1. clean Ru(0001), surface Ru atom (bonded to H and 9 Ru, and to C and Si of the adsorbate; level with the adsorbate-free surface's top heavy atom) beside reacted SiMe2Cl2 (split into C2H6ClSi (on Ru) and Cl (on Ru)), adsorbate coverage of 0.99 per nm²: r2SCAN on r2SCAN+rVV10 geometries (remark: other products may be lower) atoms-in-molecules (AIM) charge on Ru in the ground state 0.03 e, Bader charge of Ru with the core hole (hole charge included) -0.24 e